{"formula": "(110) surface of tungsten with a 2×1 superstructure of oxygen in threefold hollows at half-monolayer coverage", "case": "surface W atom (bonded to 2 O and 10 W, and to O of the adsorbate; 1.1 Å below the adsorbate-free surface's top heavy atom; one of 2 alike) beside reacted MoO2Cl2 (split into ClMoO2 (on W) and Cl (on W)), coverage 0.88 per nm²", "xc": "PBEsol ΔSCF on r²SCAN+rVV10 geometries", "remark": "its lab check passed, but had no case like this; other products may be lower", "BE(W 4f7/2) relative to the Fermi edge with single-line experimental calibration [eV]": 31.90, "W 4f7/2 core-level shift with respect to the substrate line [eV]": 0.51}